DFT results

LDA gives Hf2TaMoNb2 (Imma) a computed band gap of 0.0 eV. r2SCAN+SOC gives a (11-20)-oriented ThCu2P2 surface (P-3m1) (5.9 Å thick film) (remark: doubtful: it includes the strain energy of another functional's geometry) a surface energy of 1.2 J/m². PET-MAD-S 1.6 (machine-learned potential) gives YAgAl (P-62m) a volume of 21 Å³ per atom. r²SCAN gives a neutral vacant gallium site in Ti5IrGa2 (I4/mmm) (32 atoms per supercell) a density of states within about 0.4 eV of the Fermi level of 0.824 states/eV per atom. r2SCAN+SOC predicts that a (100)-oriented MgY2Se3 surface (I4/mmm) (7.9 Å thick film) has a work function of 3.1 eV. r2SCAN+D3(BJ)-ATM gives a (100)-oriented Sr2ScO3F surface (P4/nmm) (10.1 Å thick film) an electron affinity of 1.0 eV. r2SCAN+D3(BJ) gives In3GaSe4 (Cm) a lattice constant a of 7.926 Å, a lattice constant b of 33.47 Å and a lattice constant c of 3.952 Å. MS1 gives a chlorine-on-carbon substitution (site 3 of 4) in 8H-SiC (doped with 12.5% chlorine) a computed gap between filled and empty levels of 0.000 eV.